[r²SCAN] β-gallium oxide (C2/m), Ca-for-Ga substitution neighboring a Sn-for-Ga substitution, charge 0, on the Ga site with 6 O at 1.94 to 2.07 Å (remark: such values missed their lab check, which had only other elements): initial-state Ga 2p binding-energy shift from the perfect crystal (one atom 2.7 Å from the defect's centre) = -0.03 eV, initial-state Ga 2p binding-energy shift from the perfect crystal (one atom 2.8 Å from the defect's centre) = 0.02 eV, initial-state Ga 2p binding-energy shift from the perfect crystal (one atom 4.1 Å from the defect's centre, the lower in value of 2 sorts there) = -0.22 eV, initial-state Ga 2p binding-energy shift from the perfect crystal (one atom 4.1 Å from the defect's centre, the higher in value of 2 sorts there) = 0.16 eV